First-principles data

- amorphous InGaZnO_x (In/Ga/Zn molar ratio 1/3/6), O atom (bonded to 1 Ga and 3 Zn; 2.64 Å from the defect) at interstitial H (charge -1; as a hydroxyl; nearest metals Zn at 2.4 Å, Zn at 2.4 Å, Zn at 2.6 Å, Zn at 2.7 Å and In at 2.7 Å): LAK on r2SCAN geometries (remark: such values missed their lab check; a learned potential made the glass; it may ionize in a larger cell; metals trap two of the electrons, and in HSE06 such forms are almost never as stable as charge +1) electric quadrupole coupling constant C_Q of the O-17 nucleus 1.96 MHz